Computed values

tetragonal V₄PdZn (P4/mmm, #123), fixed V₄NiZn cell
functional: PET-OMat-S (machine-learned potential)
remark: without LO-TO splitting
top optical phonon: 321 cm⁻¹

trigonal Ba₃OS₂ (P-3m1, #164), under uniaxial strain of +2.4% in the [1-100] direction, other dimensions fixed
functional: MACE-MPA-0 (machine-learned potential)
remark: without LO-TO splitting
top optical phonon: 293 cm⁻¹

tetragonal BaAg₂Br₈ (I422, #97)
functional: optB88-vdW
remark: without LO-TO splitting
top optical phonon: 202 cm⁻¹

A15 Mo₃Ir, uniaxial [111] strain of -1%
functional: PET-OMat-S (machine-learned potential)
remark: without LO-TO splitting
top optical phonon: 266 cm⁻¹